When KSnAs in P63mc is calculated with r²SCAN+rVV10, the DOS effective mass of electrons m_de is 0.12 m₀, the minimum directional electron effective mass is 0.11 m₀, the largest principal value of the conduction-band effective mass tensor is 0.17 m₀, the energy separation to the next conduction band at the CBM is 0.68 eV, the hole DOS mass is 1.24 m₀ and the hole effective mass in the lightest direction is 0.16 m₀.

We ran r²SCAN+rVV10 on NaSH in Imm2, #44 and found that its DOS effective mass of electrons m_de is 0.86 m₀, its minimum directional electron effective mass is 0.19 m₀, its largest principal value of the conduction-band effective mass tensor is 1.90 m₀, its energy separation to the next conduction band at the CBM is 1.91 eV, its hole DOS mass is 2.75 m₀ and its hole effective mass in the lightest direction is 0.85 m₀.